Calculated properties

Within r2SCAN+rVV10, Hg substituting for In in In2Si2O7 (C2/m) (1 in 6) is found to have a substitution energy of 5.3 eV.
Sb substituting for Bi (3-fold site) in CaBi2TiO6 (R3) (1 in 6) was studied in HSE06 hybrid DFT, where its substitution energy equals -0.1 eV.
A S-for-O substitution (S_{O}) (2-fold site) in MgVO₃ (Cmcm) (1 of 24 replaced) was studied in DFT-LDA (remark: doubtful: it includes the strain energy of another functional's geometry), where its substitution energy equals 3.5 eV.
Within HSE06+D3(BJ), S substituting for Te in hexagonal GaTe (P63/mmc) (1 in 16) (remark: doubtful: it includes the strain energy of another functional's geometry) is found to have a substitution energy of -0.5 eV.
A Co-for-Ti substitution (Co_{Ti}) in Ruddlesden-Popper Sr₂TiO₄ (1 of 5 replaced) was studied in DFT (PBEsol), where its substitution energy equals 7.0 eV.
Zn substituting for Al (next to 4 P) in InAl3P3Sb (R3m) (1 in 12) was studied in SevenNet-l3i5 (machine-learned potential), where its substitution energy equals 0.7 eV.
Within optB88-vdW, Sb substituting for Sn in Al2SnWO8 (Cm) (1 in 4) (remark: doubtful: it includes the strain energy of another functional's geometry) is found to have a substitution energy of 1.3 eV.
Within r2SCAN meta-GGA, a P-for-Cu substitution (P_{Cu}) in rhombohedral perovskite LaCuO₃ (1 of 8 replaced) (remark: doubtful) is found to have a substitution energy of -5.8 eV.
A Fe-for-Co substitution (Fe_{Co}) in ScMnCo₂C (P2/m) (1 of 12 replaced) was studied in r2SCAN meta-GGA (remark: doubtful), where its substitution energy equals 0.3 eV.
Cd substituting for In (site 2 of 2) in In2GaP3 (P21) (1 in 8) was studied in HSE06 hybrid DFT (remark: doubtful: it includes the strain energy of another functional's geometry), where its substitution energy equals 1.4 eV.
A Sn-for-Ga substitution (Sn_{Ga}) (site 2 of 3) in Ga₃AlAs₂Sb₂ (P1) (1 of 12 replaced) was studied in TM (remark: doubtful: it includes the strain energy of another functional's geometry), where its substitution energy equals 1.0 eV.
Within HSE06 hybrid DFT, a Pt-for-Ir substitution (Pt_{Ir}) in Mg₄IrZn (I4/mcm) (1 of 8 replaced) is found to have a substitution energy of -0.9 eV.
Within TM, a Ga-for-B substitution (Ga_{B}) in CuBSSe (I2₁2₁2₁) (1 of 10 replaced) (remark: doubtful: it includes the strain energy of another functional's geometry) is found to have a substitution energy of -0.7 eV.
Within DFT (PBEsol), Ir substituting for Pt (next to 8 Pt and 4 V) in V2Pt3 (I4/mmm) (1 in 15) is found to have a substitution energy of 0.3 eV.
A C-for-N substitution (C_{N}) (next to 3 Ti and 3 Zr) in ZrTi₂VN₄ (R3̄m) (1 of 16 replaced) was studied in r2SCAN meta-GGA, where its substitution energy equals 1.5 eV.
Within HSE06 hybrid DFT, a Cd-for-Al substitution (Cd_{Al}) in Sc₄InAlN₆ (P2/m) (1 of 4 replaced) (remark: doubtful: it includes the strain energy of another functional's geometry) is found to have a substitution energy of 5.0 eV.